antipolar Pbca phase of ZrO₂ with 12.5% Ce substitution on the cation sublattice, in-plane cell vectors of the polar phase's (111) plane scaled by +2% biaxial strain, own orientation of lowest energy, one special quasi-random Zr₂₈Ce₄O₆₄ cell; r²SCAN+rVV10; effective coordination number (ECN) of Ce: 6.8; mean bond length of cerium atoms: 2.286 Å; effective coordination number (ECN) of Zr: 6.8; mean bond length of zirconium atoms: 2.169 Å; effective coordination number (ECN) of O: 3.4; mean bond length of oxygen atoms: 2.178 Å